Computed values

orthorhombic ordered TaAs0.5P0.5 in No. 44 / DFT-PBEsol / density of states within about 0.2 eV of the Fermi level 0.135 states/eV per atom / shear modulus (Hill average) 113.4 GPa / Young's modulus (Hill average) 287.3 GPa / Poisson's ratio (Hill average) 0.267 / longitudinal speed of sound in a polycrystal 5.463 km/s / transverse speed of sound in a polycrystal 3.082 km/s
Ru4Ge3Sn in R3 / PET-MAD-S 1.6+D3(BJ) (machine-learned potential) / volume 14.9 Å³ per atom
monoclinic Al8YRb in No. 12, biaxial ε_∥ = +1%, (010) plane / PET-OMat-S (machine-learned potential) / volume 22.2 Å³ per atom
TaNbC2 in P4/mmm / DFT-PBE / density 11.01 g/cm³ / mean distance to the nearest neighbour 2.239 Å / lattice constant a 3.167 Å / lattice constant c 4.478 Å / mean distance from the C site to its 6 nearest neighbours 2.239 Å
trigonal Sn2GePb in No. 156, -1% axial strain in the [0001] direction / DFT-PBEsol / volume 32.7 Å³ per atom
SnTiZrS6, isolated sheet / DFT (LDA) (remark: doubtful) / ionization potential 6.42 eV
MnZn in Pm-3m, -1% biaxial strain in the (110) plane / PET-OMat-S (machine-learned potential) / energy relative to the unstrained cell 1.794 meV/atom / mean in-plane stress, positive in tension -2.183 GPa
antifluorite Na2Se in Fm-3m, -1% uniaxial strain along [001] / DFT (LDA) / calculated smallest direct gap 2.117 eV